Computed values

Crystal; Case; Functional; Remark; Electron energy at the ionization cross section maximum [eV]
gaseous BCl2(NEt2); name: dichloro(diethylamino)borane; binary-encounter-Bethe (BEB) theory on G0W0 levels//ωB97X-D3(BJ); not checked against measurements; 72